Relaxed structures from a DFT study of interstitial H in amorphous SnO2

They can include metastable forms and reference structures, such as a clean host or a free molecule. Learned potentials proposed many of the starting structures, and made any amorphous part.

A periodic cell (HO104Sn52, charge -1), relaxed in r2SCAN:
157
Lattice="12.7492 0 0 0 12.7492 0 0 0 12.7492" pbc="T T T"
O 9.736 5.934 0.118
O 1.829 7.777 0.164
Sn 1.064 1.322 0.427
Sn 4.079 3.987 0.394
O 5.803 7.64 0.426
O 6.633 0.958 0.477
O 5.931 4.753 0.507
Sn 8.79 7.719 0.505
Sn 10.174 2.086 0.588
O 3.112 2.258 0.724
O 0.035 5.999 0.746
O 8.528 3.338 0.798
Sn 12.272 10.088 0.778
O 1.613 10.359 0.896
O 11.811 0.92 1.234
O 6.373 11.325 1.18
O 0.605 3.128 1.377
Sn 1.919 6.202 1.527
O 7.822 9.219 1.519
O 3.808 9.316 1.53
Sn 5.819 9.368 1.623
O 9.257 0.715 1.764
O 3.796 5.516 1.799
O 7.811 6.359 1.768
O 10.638 10.839 1.764
O 1.948 0.391 1.947
O 10.146 8.179 1.871
O 10.736 3.519 2.043
Sn 9.198 4.911 2.027
Sn 5.795 6.108 1.974
Sn 7.303 0.077 2.224
Sn 3.845 1.372 2.335
O 5.207 2.814 2.373
O 0.106 9.256 2.582
Sn 2.191 9.521 2.743
Sn 10.805 12.553 2.745
O 5.21 0.08 2.939
Sn 9.253 9.621 2.92
Sn 12.414 3.522 3.114
O 2.136 7.448 3.058
O 5.626 7.779 3.075
O 0.727 5.199 3.171
O 8.262 3.679 3.365
O 6.001 10.232 3.445
O 8.556 11.58 3.374
O 2.956 11.401 3.521
O 12.526 11.7 3.719
O 5.723 5.101 3.816
O 9.847 5.691 3.774
Sn 1.43 0.075 3.889
O 7.375 1.213 3.911
O 2.842 1.61 4.046
O 0.036 1.672 4.019
Sn 6.429 3.128 3.96
O 10.275 0.531 4.528
O 8.224 8.789 4.499
Sn 12.426 9.646 4.524
O 10.464 9.883 4.536
Sn 4.814 11.499 4.456
O 1.727 9.597 4.745
O 11.344 3.606 4.806
O 2.817 4.744 4.787
Sn 1.431 6.214 4.787
Sn 6.242 8.7 4.826
O 12.684 7.624 5.022
Sn 9.331 4.276 5.077
Sn 8.34 0.033 5.319
Sn 4.474 5.636 5.353
O 4.537 9.687 5.424
O 5.119 2.527 5.454
O 3.048 7.16 5.615
O 6.639 11.602 5.567
Sn 11.502 1.726 5.679
O 7.333 3.875 5.702
O 1.604 0.26 5.893
Sn 3.36 1.593 5.995
O 5.727 7.1 5.963
O 4.341 12.649 6.011
O 9.523 2.326 6.101
Sn 9.123 9.513 6.262
Sn 2.917 9.014 6.401
O 10.295 7.86 6.508
O 12.443 9.9 6.549
O 0.434 5.714 6.624
O 9.257 11.457 6.578
O 7.094 9.126 6.742
O 7.287 1.044 6.821
O 11.915 0.088 6.953
O 9.865 4.96 6.98
Sn 12.424 7.776 7.023
O 4.84 4.638 7.06
O 2.518 2.825 7.202
Sn 6.281 2.899 7.151
Sn 0.949 11.667 7.335
O 11.782 2.801 7.407
O 2.603 10.675 7.372
Sn 5.994 12.282 7.441
O 1.542 8.124 7.669
O 7.512 6.363 7.856
Sn 9.718 3.018 7.986
Sn 6.098 7.824 7.952
O 4.137 8.293 8.041
O 5.099 1.413 8.106
Sn 12.32 4.664 8.113
Sn 9.522 6.798 8.066
H 4.941 11.168 8.165
O 7.818 3.501 8.387
Sn 3.395 4.094 8.49
O 11.561 6.618 8.472
O 9.166 8.921 8.49
O 9.646 1.163 8.8
Sn 11.106 12.477 8.769
O 1.732 0.121 8.867
O 7.473 11.821 8.862
O 12.541 11.019 8.961
O 1.015 3.792 9.123
O 2.953 5.779 9.246
O 5.435 3.758 9.251
O 10.725 4.027 9.391
Sn 2.672 7.697 9.361
Sn 7.098 5.068 9.512
O 6.4 9.195 9.517
Sn 1.201 1.857 9.779
Sn 8.214 10.09 9.819
O 3.118 2.606 9.91
O 9.025 6.155 9.902
O 5.909 6.633 9.895
O 9.835 11.478 9.95
O 12.227 0.752 10.07
Sn 4.924 1.785 10.126
Sn 8.458 0.296 10.234
O 0.897 7.778 10.155
O 6.919 1.554 10.448
Sn 0.844 11.678 10.63
O 2.198 10.232 10.742
O 4.63 12.732 10.934
O 3.831 8.057 11.013
O 8.007 4.187 11.079
Sn 10.039 4.907 11.127
O 12.063 5.588 11.054
Sn 5.876 8.192 11.23
O 7.721 11.434 11.384
O 7.988 8.482 11.515
O 1.821 0.388 11.587
O 0.775 2.611 11.609
O 9.077 1.476 11.751
O 5.192 2.881 11.822
Sn 0.109 7.297 11.842
O 5.115 10.019 12.123
O 12.301 11.473 12.131
Sn 5.941 11.945 12.108
Sn 7.199 2.691 12.22
O 11.043 3.478 12.16
O 11.581 8.666 12.331
Sn 2.988 9.423 12.348
Sn 0.206 4.282 12.416
O 2.259 4.874 12.617

A periodic cell (HO104Sn52, charge -1), relaxed in HSE06:
157
Lattice="12.7492 0 0 0 12.7492 0 0 0 12.7492" pbc="T T T"
O 9.706 5.905 0.136
O 1.882 7.737 0.166
O 6.693 0.907 0.441
Sn 4.09 3.959 0.442
Sn 1.071 1.333 0.453
O 5.883 4.803 0.506
O 5.723 7.658 0.459
Sn 8.729 7.679 0.535
Sn 10.185 2.078 0.589
O 3.1 2.242 0.75
O 8.53 3.311 0.787
O 0.069 5.99 0.762
Sn 12.264 10.082 0.788
O 1.592 10.31 0.897
O 11.82 0.923 1.238
O 6.394 11.298 1.16
O 0.591 3.128 1.396
Sn 1.936 6.181 1.544
O 3.795 9.367 1.539
O 7.786 9.181 1.571
Sn 5.798 9.364 1.651
O 9.28 0.7 1.765
O 7.775 6.323 1.771
O 10.12 8.2 1.825
O 10.648 10.847 1.791
O 3.778 5.473 1.86
O 1.925 0.388 1.969
O 10.737 3.52 2.031
Sn 9.183 4.89 2.007
Sn 5.756 6.123 1.987
Sn 7.312 0.056 2.189
Sn 3.83 1.349 2.343
O 5.191 2.793 2.345
O 0.094 9.28 2.603
Sn 2.17 9.51 2.744
Sn 10.831 12.565 2.748
O 5.177 0.045 2.905
Sn 9.249 9.611 2.913
Sn 12.401 3.53 3.119
O 2.121 7.445 3.053
O 5.606 7.777 3.101
O 0.763 5.166 3.211
O 8.263 3.656 3.335
O 8.523 11.56 3.36
O 5.951 10.229 3.459
O 2.918 11.409 3.556
O 9.816 5.677 3.743
O 12.513 11.711 3.748
O 5.706 5.091 3.816
Sn 1.407 0.084 3.91
O 7.351 1.189 3.86
Sn 6.431 3.128 3.905
O 2.815 1.631 4.032
O 0.01 1.681 4.037
O 10.248 0.529 4.522
O 8.195 8.802 4.491
Sn 12.425 9.627 4.543
O 10.464 9.825 4.52
Sn 4.776 11.504 4.462
O 1.724 9.573 4.737
O 11.316 3.607 4.782
Sn 1.456 6.199 4.813
Sn 6.218 8.709 4.839
O 2.844 4.738 4.869
O 12.704 7.605 5.036
Sn 9.325 4.28 5.052
Sn 8.306 12.72 5.248
O 5.133 2.529 5.396
Sn 4.507 5.62 5.389
O 4.524 9.699 5.446
O 7.345 3.88 5.637
O 3.067 7.16 5.609
O 6.585 11.607 5.556
Sn 11.459 1.741 5.676
O 1.608 0.291 5.901
Sn 3.355 1.647 5.954
O 5.727 7.1 5.98
O 4.334 12.708 5.994
O 9.516 2.371 6.101
Sn 9.119 9.477 6.234
Sn 2.904 9.009 6.399
O 10.288 7.851 6.526
O 9.211 11.414 6.498
O 0.436 5.7 6.629
O 12.44 9.87 6.554
O 7.3 1.039 6.735
O 7.089 9.117 6.74
O 11.914 0.12 6.963
O 9.806 4.978 6.957
Sn 12.435 7.761 7.023
Sn 6.339 2.88 7.056
O 4.942 4.578 7.076
O 2.596 2.845 7.226
O 2.58 10.681 7.338
O 11.757 2.843 7.377
Sn 0.966 11.713 7.357
Sn 5.978 12.341 7.406
O 1.548 8.124 7.673
O 7.513 6.387 7.886
Sn 9.706 3.074 7.972
Sn 6.104 7.839 7.968
O 4.145 8.3 8.04
O 5.187 1.502 8.119
Sn 12.362 4.65 8.13
Sn 9.525 6.782 8.065
H 4.929 11.268 8.181
O 7.779 3.521 8.36
O 11.568 6.599 8.448
Sn 3.504 4.068 8.519
O 9.158 8.939 8.47
O 9.665 1.221 8.802
O 7.479 11.892 8.802
Sn 11.142 12.556 8.79
O 1.727 0.135 8.894
O 12.549 11.075 8.964
O 2.897 5.766 9.074
O 0.994 3.741 9.154
Sn 2.697 7.665 9.344
O 5.402 3.842 9.42
O 10.721 4.062 9.375
Sn 7.088 5.08 9.525
O 6.423 9.202 9.528
Sn 8.19 10.172 9.684
Sn 1.234 1.851 9.834
O 3.15 2.586 9.918
O 9.038 6.147 9.897
O 5.916 6.66 9.892
O 9.829 11.526 9.88
O 12.246 0.781 10.104
Sn 8.478 0.325 10.21
Sn 4.97 1.819 10.153
O 0.95 7.73 10.174
O 6.96 1.586 10.429
Sn 0.834 11.675 10.66
O 2.182 10.245 10.785
O 4.699 0.002 10.915
O 3.843 8.069 10.988
O 8.023 4.18 11.066
Sn 10.047 4.913 11.133
O 12.068 5.591 11.097
Sn 5.886 8.192 11.251
O 7.718 11.422 11.302
O 1.798 0.39 11.609
O 0.796 2.618 11.647
O 7.934 8.386 11.581
O 9.101 1.453 11.753
O 5.226 2.817 11.908
Sn 0.158 7.284 11.859
O 5.101 10.019 12.109
O 12.288 11.457 12.14
Sn 5.962 11.909 12.091
Sn 7.238 2.658 12.199
O 11.046 3.475 12.159
O 11.653 8.655 12.338
Sn 0.206 4.278 12.44
Sn 2.992 9.402 12.351
O 2.277 4.847 12.651

A periodic cell (HO104Sn52, charge -1), relaxed in r2SCAN:
157
Lattice="12.7492 0 0 0 12.7492 0 0 0 12.7492" pbc="T T T"
O 9.773 5.971 0.092
O 1.837 7.77 0.126
Sn 1.054 1.341 0.417
O 5.83 7.623 0.41
O 6.686 1.015 0.511
Sn 10.185 2.068 0.55
Sn 8.838 7.753 0.488
Sn 4.061 3.861 0.62
O 5.992 4.59 0.614
O 0.029 6.029 0.73
H 4.239 12.572 0.7
O 2.981 2.203 0.781
O 8.575 3.344 0.765
Sn 12.277 10.068 0.773
O 1.624 10.335 0.884
O 11.819 0.914 1.209
O 6.478 11.319 1.186
O 0.551 3.134 1.365
Sn 1.933 6.216 1.503
O 7.847 9.198 1.546
O 3.829 9.276 1.528
Sn 5.843 9.377 1.618
O 9.291 0.689 1.74
O 7.845 6.369 1.718
O 3.854 5.571 1.77
O 10.654 10.826 1.772
O 1.814 0.261 1.894
Sn 5.848 6.102 1.949
O 10.177 8.187 1.883
Sn 9.228 4.915 1.989
Sn 3.906 0.97 2.093
O 10.714 3.478 2.068
Sn 7.366 0.075 2.234
O 5.07 2.68 2.31
O 0.124 9.267 2.583
Sn 2.219 9.521 2.73
Sn 10.847 12.556 2.712
Sn 9.278 9.616 2.948
O 2.142 7.452 3.044
O 5.402 0.093 3.132
Sn 12.414 3.543 3.105
O 0.733 5.219 3.146
O 5.663 7.754 3.066
O 8.186 3.769 3.308
O 8.603 11.589 3.415
O 6.035 10.194 3.468
O 3.059 11.407 3.463
O 9.875 5.688 3.74
O 12.533 11.707 3.735
O 5.663 5.047 3.764
Sn 1.448 0.069 3.853
O 7.52 1.292 3.87
O 2.999 1.41 3.927
Sn 6.379 3.082 3.87
O 0.128 1.725 4.05
O 10.357 0.567 4.497
O 8.253 8.784 4.529
Sn 12.442 9.671 4.519
Sn 4.87 11.467 4.504
O 10.478 9.899 4.566
O 1.754 9.646 4.726
O 11.369 3.646 4.802
O 2.793 4.741 4.785
Sn 1.42 6.222 4.772
Sn 6.265 8.653 4.817
Sn 9.31 4.283 5.033
O 12.697 7.652 5.019
Sn 8.453 0.101 5.271
Sn 4.46 5.633 5.315
O 5.155 2.451 5.422
O 4.573 9.675 5.462
O 7.312 3.915 5.63
O 3.05 7.17 5.583
O 6.714 11.649 5.585
Sn 11.557 1.773 5.669
O 1.664 0.204 5.859
Sn 3.385 1.53 5.895
O 5.734 7.066 5.952
O 9.558 2.358 6.053
O 4.387 12.547 6.188
Sn 9.112 9.553 6.298
Sn 2.914 9.019 6.392
O 10.302 7.904 6.537
O 12.473 9.921 6.54
O 0.419 5.721 6.614
O 9.274 11.511 6.61
O 7.401 1.187 6.724
O 7.07 9.134 6.733
O 11.932 0.124 6.938
O 9.831 4.977 6.949
O 4.815 4.606 7.017
Sn 12.421 7.777 7.019
O 2.56 2.756 7.12
Sn 6.279 3.011 7.1
Sn 0.929 11.652 7.328
Sn 6.137 12.516 7.334
O 11.768 2.825 7.411
O 2.591 10.656 7.399
O 1.54 8.114 7.648
O 7.496 6.373 7.857
Sn 6.086 7.831 7.949
Sn 9.697 3.032 7.955
O 4.13 8.29 8.023
O 5.218 1.456 8.104
Sn 12.323 4.673 8.123
Sn 9.509 6.801 8.052
O 7.802 3.545 8.372
Sn 3.324 4.06 8.447
O 11.551 6.617 8.464
O 9.1 8.956 8.49
Sn 11.043 12.504 8.73
O 9.559 1.169 8.756
O 7.222 11.857 8.839
O 1.693 0.08 8.862
O 12.459 11.025 8.944
O 1.055 3.758 9.049
O 2.946 5.78 9.165
O 5.401 3.802 9.259
Sn 2.667 7.692 9.344
O 10.706 4.031 9.375
Sn 7.082 5.088 9.526
O 6.344 9.221 9.507
Sn 1.191 1.816 9.795
O 3.114 2.553 9.833
O 9.027 6.173 9.894
O 5.908 6.664 9.896
Sn 8.137 10.108 9.851
O 9.686 11.515 9.859
O 12.175 0.762 10.034
Sn 4.953 1.845 10.127
O 0.888 7.78 10.127
Sn 8.385 0.359 10.278
O 6.941 1.713 10.528
Sn 0.798 11.657 10.605
O 2.174 10.233 10.737
O 4.723 12.727 10.745
O 12.085 5.581 11.019
O 3.825 8.072 10.992
O 7.967 4.259 11.122
Sn 10.039 4.913 11.115
Sn 5.858 8.219 11.23
O 7.575 11.504 11.333
O 1.759 0.402 11.535
O 7.983 8.546 11.508
O 0.753 2.634 11.586
O 9.209 1.44 11.702
Sn 0.103 7.297 11.817
O 5.069 2.866 11.882
O 12.269 11.434 12.11
O 11.043 3.523 12.181
O 5.101 10.03 12.16
Sn 5.799 12.037 12.209
Sn 7.07 2.853 12.336
O 11.562 8.652 12.323
Sn 2.99 9.43 12.339
Sn 0.21 4.298 12.426
O 2.263 4.827 12.709

A periodic cell (HO104Sn52, charge -1), relaxed in HSE06:
157
Lattice="12.7492 0 0 0 12.7492 0 0 0 12.7492" pbc="T T T"
O 9.731 5.954 0.098
O 1.881 7.738 0.127
Sn 1.051 1.349 0.441
O 5.785 7.624 0.427
O 6.725 1.013 0.491
Sn 10.188 2.047 0.535
Sn 8.764 7.725 0.5
Sn 4.022 3.855 0.641
O 5.952 4.586 0.624
O 8.575 3.312 0.723
O 0.047 6.028 0.741
H 4.242 12.602 0.701
O 2.952 2.213 0.843
Sn 12.283 10.082 0.78
O 1.619 10.295 0.888
O 11.826 0.925 1.231
O 6.487 11.316 1.175
O 0.527 3.139 1.374
Sn 1.932 6.206 1.518
O 3.819 9.3 1.538
O 7.808 9.172 1.58
Sn 5.822 9.376 1.629
O 7.807 6.327 1.705
O 9.303 0.689 1.757
O 3.842 5.552 1.789
O 10.141 8.211 1.822
O 10.67 10.837 1.793
O 1.8 0.259 1.912
O 10.709 3.481 2.044
Sn 9.213 4.891 1.964
Sn 5.818 6.106 1.964
Sn 3.899 0.959 2.102
Sn 7.364 0.077 2.21
O 5.078 2.66 2.298
O 0.12 9.296 2.598
Sn 2.205 9.515 2.734
Sn 10.863 12.569 2.716
Sn 9.274 9.611 2.932
O 2.125 7.449 3.04
O 5.381 0.066 3.124
Sn 12.396 3.547 3.103
O 5.651 7.748 3.079
O 0.756 5.192 3.176
O 8.178 3.743 3.271
O 8.572 11.571 3.392
O 5.981 10.184 3.472
O 3.028 11.408 3.495
O 9.838 5.672 3.706
O 7.499 1.269 3.842
Sn 6.379 3.076 3.837
O 5.645 5.035 3.765
O 12.523 11.72 3.763
Sn 1.432 0.078 3.868
O 2.986 1.413 3.926
O 0.104 1.734 4.067
O 10.332 0.56 4.499
O 8.227 8.797 4.514
Sn 12.442 9.665 4.532
O 10.478 9.844 4.545
Sn 4.84 11.466 4.511
O 1.751 9.62 4.721
O 11.339 3.643 4.774
O 2.816 4.747 4.833
Sn 1.437 6.214 4.79
Sn 6.243 8.658 4.82
Sn 9.306 4.282 5.008
O 12.712 7.643 5.031
Sn 8.423 0.033 5.209
Sn 4.481 5.623 5.345
O 5.172 2.436 5.391
O 4.561 9.682 5.479
O 7.325 3.915 5.577
O 3.059 7.173 5.581
O 6.668 11.644 5.573
Sn 11.518 1.784 5.666
O 1.664 0.22 5.867
Sn 3.386 1.547 5.873
O 5.73 7.067 5.958
O 9.555 2.405 6.053
O 4.388 12.58 6.198
Sn 9.101 9.519 6.272
Sn 2.901 9.016 6.392
O 12.479 9.91 6.545
O 9.224 11.465 6.531
O 0.425 5.711 6.613
O 10.301 7.904 6.558
O 7.425 1.168 6.657
O 7.063 9.119 6.721
O 9.779 4.994 6.926
O 11.92 0.155 6.959
Sn 6.337 2.984 7.025
O 4.896 4.561 7.027
Sn 12.433 7.766 7.017
O 2.635 2.77 7.127
Sn 0.925 11.679 7.346
Sn 6.143 12.543 7.304
O 11.753 2.866 7.381
O 2.563 10.66 7.372
O 1.544 8.112 7.655
Sn 9.695 3.078 7.944
O 7.494 6.392 7.876
Sn 9.512 6.782 8.044
Sn 6.091 7.843 7.957
O 4.137 8.292 8.02
O 5.315 1.504 8.12
Sn 12.364 4.662 8.134
O 7.776 3.555 8.353
O 11.559 6.597 8.437
Sn 3.415 4.031 8.465
O 9.073 8.968 8.472
O 9.563 1.217 8.755
O 7.201 11.89 8.814
Sn 11.073 12.583 8.773
O 1.687 0.086 8.888
O 2.936 5.765 9.044
O 12.46 11.08 8.96
O 1.06 3.722 9.06
Sn 2.696 7.658 9.329
O 5.379 3.846 9.373
O 10.707 4.062 9.361
Sn 7.07 5.097 9.524
O 6.351 9.226 9.511
Sn 1.228 1.821 9.838
O 3.154 2.52 9.819
Sn 8.109 10.173 9.753
O 9.671 11.55 9.783
O 9.035 6.158 9.879
O 5.917 6.684 9.894
O 12.206 0.81 10.057
Sn 5.008 1.865 10.141
O 0.945 7.721 10.143
Sn 8.415 0.386 10.293
O 6.992 1.746 10.602
Sn 0.808 11.669 10.625
O 4.78 0.005 10.751
O 2.164 10.247 10.778
O 3.839 8.091 10.97
O 7.943 4.276 11.125
Sn 10.036 4.921 11.117
O 12.078 5.593 11.057
Sn 5.87 8.224 11.241
O 7.584 11.502 11.285
O 7.944 8.497 11.543
O 1.751 0.418 11.557
O 0.779 2.651 11.618
O 9.432 1.277 11.67
Sn 0.145 7.291 11.831
O 5.026 2.833 11.926
O 12.291 11.45 12.128
O 11.031 3.528 12.177
O 5.099 10.033 12.166
Sn 5.831 12.027 12.199
O 11.647 8.668 12.32
Sn 2.995 9.413 12.343
Sn 6.995 2.925 12.384
Sn 0.186 4.297 12.445
O 2.255 4.818 12.736
